DFT results

- K$_4$Mg$_4$As$_2$BiSb (I4mm): optB86b-vdW (remark: doubtful: it includes the strain energy of another functional's geometry) formation energy from the elements -0.6 eV atom⁻¹
- Zr-Co-Cu compound ZrCoCu$_2$ (Fmmm): PBEsol average volume per atom 13 Å³ per atom
- Ir-Co-Ni compound IrCo$_4$Ni$_3$ (P3m1), (11-20) face, slab thickness = 3.8 Å: BLYP net spin moment 1.2 μ_B/atom
- tantalum molybdenum nitride TaMoN (P4/nmm), B-for-N substitution, 1 of 8 replaced: PET-MAD-S 1.6 (machine-learned potential) substitution energy E$_{sub}$ 1.6 eV
- manganese chromium selenide MnCr$_2$Se$_4$ (Fd-3m): r2SCAN+SOC maximum atom-resolved spin moment 4.329 μ_B, magnitude of the largest atomic orbital magnetic moment 0.008 μ_B
- Zr-Nb-Ga compound Zr$_4$NbGa$_3$ (I4/mcm), Ta-for-Zr substitution, 6.25% Ta doping: HSE06 average DOS within approximately ±0.4 eV of the Fermi level 0.716 states/eV per atom
- Pt-Ag compound Pt$_4$Ag (C2/m), (001) face, slab thickness = 17.9 Å: LDA average DOS within approximately ±0.2 eV of the Fermi level 1.510 states/eV per atom
- IrPt3Ni3 (R-3), (0001) surface, 8.6 Å film: r2SCAN avg. NN distance r$_{NN}$ 2.561 Å, extent of the slab's atomic coordinates along the surface normal 6.566 Å, minimum interatomic distance 2.531 Å
- stannite Cu$_2$CdSnS$_4$ (I-42m), Ge-for-Cd substitution, 1 of 4 replaced: r2SCAN median optical transition energy 4.169 eV
- Zr6PdBi2 (P31m), Cd substituting for Bi, 1 in 6: r2SCAN unit-cell edge length a 8.011 Å, c-axis length 3.663 Å, mean dopant-site bond length (CN = 9) 3.051 Å, relative change in volume per atom -0.550 %
- Ge2MnTe4 (R-3m): MS0 average DOS within approximately ±0.4 eV of the Fermi level 0.358 states/eV per atom, degree of spin polarisation around E$_F$ 54.27 %, maximum atom-resolved spin moment 3.814 μ_B
- InSnCrF6 (P3), sheet, 2 layers: MS1 maximum atom-resolved spin moment 2.845 μ_B
- ordered CsBr$_{0.6}$I$_{0.4}$ (C2/m), neutral F interstitial, cell size N$_{atoms}$ = 30: r2SCAN+D3(BJ)-ATM calculated widest band gap in the vicinity of the Fermi level 4.599 eV, calculated electronic gap between occupied and empty levels 0.000 eV
- tantalum molybdenum aluminum nitride Ta$_2$MoAlN$_2$ (P2$_1$/m), neutral Al antisite on the Ta site (site 2 of 2), supercell size: 24 atoms, reference: pure elements: r2SCAN defect formation energy 0.1 eV
- Ti-Ta-Mo compound TiTa$_2$Mo (Immm), (010) face, slab thickness = 9.2 Å: LDA (VWN) (remark: doubtful: it includes the strain energy of another functional's geometry) γ$_{surf}$ 2.5 J/m2
- Ir-Rh compound Ir$_4$Rh (I4/m), (110) face, slab thickness = 8.5 Å: optB88-vdW calculated band-gap energy 0.0 eV
- ordered Hf$_2$BiSb$_{0.5}$P$_{0.5}$ (P-3m1): r2SCAN average DOS within approximately ±0.4 eV of the Fermi level 0.296 states/eV per atom
- Pd-Al compound Pd$_6$Al$_5$ (C2/m), Cu-for-Pd substitution (13-fold site), 1 of 18 replaced: r2SCAN unit-cell edge length a 7.250 Å, b-axis length 12.91 Å, c-axis length 4.308 Å, mean dopant-site bond length (CN = 13) 2.791 Å, relative change in volume per atom -0.532 %
- Eu5Pd2 (C2/c), (001) surface, 7.6 Å film: PET-OMat-S (machine-learned potential) γ$_{surf}$ 0.6 J/m2
- cobalt nickel boride CoNiB (Fdd2), Al-for-Co substitution, 1 of 8 replaced: r2SCAN+rVV10 (remark: doubtful: it includes the strain energy of another functional's geometry) substitution energy E$_{sub}$ -0.2 eV
- CdHg$_2$STe$_2$ (Cm), Mg-for-Cd substitution, 1 of 6 replaced: r2SCAN unit-cell edge length a 7.725 Å, b-axis length 13.44 Å, c-axis length 7.334 Å, mean dopant-site bond length (CN = 4) 2.644 Å, relative change in volume per atom -0.418 %
- ordered Cd$_{0.75}$Zn$_{0.25}$Te (Pm), Hg-for-Cd substitution (site 1 of 3), 1 of 12 replaced: PBE0 calculated widest band gap in the vicinity of the Fermi level 2.101 eV, calculated electronic gap between occupied and empty levels 2.101 eV
- chalcopyrite CdSnAs2 (I-42d), In substituting for Sn, 1 in 8: HSE06 (remark: doubtful) net μ$_{spin}$ per cell 0.250 μ_B, maximum atom-resolved spin moment 0.020 μ_B
- cobalt aluminum silicide Co$_2$AlSi$_2$ (P-3m1): N12-SX average DOS within approximately ±0.4 eV of the Fermi level 0.233 states/eV per atom
- Ti-Ru-Ir-Sn compound TiRuIrSn (I-4m2), neutral Ir antisite on the Ru site, supercell size: 32 atoms, reference: pure elements: r2SCAN-L (remark: doubtful: it includes the strain energy of another functional's geometry) defect formation energy -0.2 eV
- Mn6CN2 (P-31m), P substituting for N, 1 in 6: HSE06 average DOS within approximately ±0.4 eV of the Fermi level 0.341 states/eV per atom, degree of spin polarisation around E$_F$ -25.33 %, net μ$_{spin}$ per cell 56.86 μ_B, maximum atom-resolved spin moment 3.244 μ_B
- BaI$_2$O$_6$ (C2/c), La-for-Ba substitution, 1 of 4 replaced: MACE-MPA-0+D3(BJ) (machine-learned potential) substitution energy E$_{sub}$ -2.4 eV
- rock-salt NbC, N-for-C substitution, 25% N doping: rev-vdW-DF2 average DOS within approximately ±0.4 eV of the Fermi level 0.391 states/eV per atom
- Mn2CrGeS6 (R3), neutral Cr-on-Mn antisite (site 1 of 2), 30-atom cell: r2SCAN average DOS within approximately ±0.4 eV of the Fermi level 0.310 states/eV per atom, degree of spin polarisation around E$_F$ 35.61 %, net μ$_{spin}$ per cell 30.82 μ_B, maximum atom-resolved spin moment 4.087 μ_B
- alpha-ZrSi: r2SCAN formation energy from the elements -1.0 eV atom⁻¹; vs experiment: formation enthalpy = -37 kcal/mol (FeB type, 298 K)
- gold tin antimonide AuSn$_3$Sb (P2$_1$/c), (010) face, slab thickness = 6.7 Å: PET-OMat-S (machine-learned potential) γ$_{surf}$ 0.3 J/m2
- Au-Ag-Ga compound Au$_2$Ag$_2$Ga (C2/c): PET-MAD-S 1.6 (machine-learned potential) average volume per atom 17 Å³ per atom